DFT results

C2S2Cl4 (P21/c)
functional: r2SCAN+rVV10
elastic tensor component C11: 21.5 GPa
elastic tensor component C12: 9.3 GPa
elastic tensor component C13: 11.2 GPa
elastic tensor component C22: 17.9 GPa
elastic tensor component C23: 6.4 GPa
elastic tensor component C33: 15.5 GPa